Computed values

V2CuRuNi2Ga2 [C222] by HSE => density of states within about 0.2 eV of the Fermi level 0.444 states/eV per atom
trigonal InHgMoF$_6$ [P312, #149] by LDA (remark: doubtful: it relaxed to a cell whose proportions differ from the given one's by over 8%) => volume 17.8 Å³/atom
tetragonal Sn$_7$Pd$_5$ [I4mm, #107] by GGA-PBEsol => density of states within about 0.4 eV of the Fermi level 0.387 states/eV per atom, shear modulus (Hill average) 33.44 GPa, Young's modulus (Hill average) 90.62 GPa, elastic constant C11 159.2 GPa, elastic constant C12 86.33 GPa, elastic constant C13 75.66 GPa
monoclinic ordered Sn$_{0.4}$Si$_{0.6}$ [Cm, #8] by GGA-PBEsol => volume 25.0 Å³/atom
tetragonal Al$_2$In$_2$P$_3$As [P$\bar{4}$m2, #115], uniaxial strain ε = -1.5% along [110] by HSE => calculated band gap 1.85 eV
tetragonal Al$_2$ZnCoY [I4mm, #107] by MACE-MPA-0 (machine-learned potential) (remark: doubtful: it relaxed to a cell whose proportions differ from the given one's by over 8%) => volume 17.5 Å³/atom
monoclinic Ga$_3$N$_2$Sb [Cm, #8] by mBEEF (remark: doubtful) => density of states within about 0.4 eV of the Fermi level 0.152 states/eV per atom
orthorhombic V$_2$TaC [Cmcm, #63] by LDA => density of states within about 0.2 eV of the Fermi level 0.456 states/eV per atom